Q: What does DD-r2SCAN give for Zn on the Al site adjacent to a vacancy on the Al sublattice (Zn_Al–V_Al) in AlN (overall spin moment 2 μB when the defect charge is 0, 3 μB when it is -1) (remark: the spin is unsure; may be a broken-symmetry spin state; such values missed their lab check)?
A: The full width at half maximum of the emission band at 0 K for hole capture at charge -1 is 0.55 eV.

Task: estimate the DD-r2SCAN result for Ta in an interstitial position (Ta_i) in sapphire (Al2O3) (overall spin moment 2 μB when the defect charge is +1, 1 μB when it is 0) (remark: such values missed their lab check).
Answer: full width at half maximum of the emission band at 0 K for hole capture at charge 0 0.61 eV

Task: estimate the HISS result for P on the C site adjacent to a C self-interstitial (P_C–C_i) in 4H-SiC [No. 186] (cubic-like C lattice site (k), N↑ − N↓ = 1 at charge +2 and 0 at charge +1 (moments in μB), local-minimum but not lowest-energy structure at charge +1) (remark: the pair isn't bound at some charges; such values missed their lab check).
Answer: PL FWHM (0 K, electron capture, initial charge +2) 0.36 eV and full width at half maximum of the emission band at 0 K for hole capture at charge +1 0.46 eV

Q: What does DD-r2SCAN give for vanadium (V, which isn't a vacancy) on Hf's site in HfSiO4 [I41/amd] (net spin 2 μB at charge -1 and 3 μB at charge -2) (remark: such values missed their lab check)?
A: The PL FWHM (0 K, electron capture, initial charge -1) is 0.65 eV and the full width at half maximum of the emission band at 0 K for hole capture at charge -2 is 0.56 eV.

Task: estimate the DFT-HSE06 result for Ta on the Hf site (Ta_Hf) in HfZrO4 [No. 7] (overall spin moment 0 μB when the defect charge is +1, 1 μB when it is 0) (remark: the host also self-traps holes; such values missed their lab check).
Answer: full width at half maximum of the emission band at 0 K for hole capture at charge 0 0.55 eV

Task: estimate the DFT-HSE06 result for Pd on the Ti site (Pd_Ti) in antiferrodistortive SrTiO3 (overall spin moment 0 μB when the defect charge is 0, 1 μB when it is -1) (remark: depends on the cell's size; may include a distortion of the host itself; such values missed their lab check).
Answer: full width at half maximum of the emission band at 0 K for hole capture at charge -1 0.58 eV

Q: What does HISS give for Zn on the Ga site adjacent to a vacancy on the Ga sublattice (Zn_Ga–V_Ga) in GaAs (overall spin moment 1 μB when the defect charge is -1, 0 μB when it is -2) (remark: the same atoms are lower as another defect; the spin is unsure; the pair isn't bound at some charges; such values missed their lab check)?
A: The PL FWHM (0 K, electron capture, initial charge -1) is 0.17 eV and the full width at half maximum of the emission band at 0 K for hole capture at charge -2 is 0.11 eV.

Q: What does HISS give for Cd on Ge's site in rutile GeO2 [P42/mnm] (net spin 2 μB at charge 0 and 1 μB at charge -1) (remark: such values missed their lab check)?
A: The PL FWHM (0 K, electron capture, initial charge 0) is 0.58 eV.

Task: estimate the DFT-r2SCAN result for Ge on the La site (Ge_La) in A-type La2O3 (spin state with total moment 1 μB for defect charge 0 and 0 μB for defect charge -1, metastable form of the defect at charge 0) (remark: one charge is never the lowest (negative U); such values missed their lab check).
Answer: PL FWHM (0 K, electron capture, initial charge 0) 0.52 eV

Task: estimate the DD-r2SCAN result for C on the Si site adjacent to Ti on the Si site (C_Si–Ti_Si) in beta-Si3N4 [No. 176] (spin state with total moment 1 μB for defect charge +1 and 0 μB for defect charge 0, metastable form of the defect at charge 0) (remark: such values missed their lab check).
Answer: PL FWHM (0 K, electron capture, initial charge +1) 0.66 eV and full width at half maximum of the emission band at 0 K for hole capture at charge 0 0.63 eV

Task: estimate the HISS result for interstitial C in C [Fd-3m] (net spin 1 μB at charge -1 and 0 μB at charge -2, in a metastable form at charge -1) (remark: such values missed their lab check).
Answer: PL FWHM (0 K, electron capture, initial charge -1) 0.20 eV and full width at half maximum of the emission band at 0 K for hole capture at charge -2 0.20 eV

Q: What does HISS give for Ge on the Y site (Ge_Y) in C-type Y2O3 (Y site in a shell of 6 O, mean radius 2.28 Å, charge states -1 and -2 with net moments of 0 μB and 1 μB respectively, the -1 state being metastable) (remark: one vibration describes it poorly; the host also self-traps holes; such values missed their lab check)?
A: The full width at half maximum of the emission band at 0 K for hole capture at charge -2 is 0.44 eV.